- an O vacancy with added H near the interface of SiO2 on the polar faces of GaN, 2.5 Å into the amorphous SiO2 from interface 1, the Ga face, (0001), of GaN against SiO2: HSE06 (remark: one site in one model; the passivant doesn't stay bonded at the defect; the defect moves or rebonds away from this site; this method missed its lab check) E_t − E_v (+3/+1), GaN 1.52 eV